When gas-phase negative ion formation via e⁻ + FeS2 → FeS + S⁻ is calculated with B2GP-PLYP-D3(BJ)//ωB97X-D3(BJ) (remark: not checked against measurements; a ground state's spin is unsure), the thermochemical reaction threshold ΔE(0 K) is 0.81 eV.